Simulation summary

PBEsol predicts that hcp Ru (11-24)[1-100] symmetric tilt grain boundary containing Ta (A = 0.65 nm² per solute) (remark: the same calculation in r2SCAN missed its lab check) has an E_seg,min (from a bulk Ru substitutional site, negative if bound) of -0.52 eV.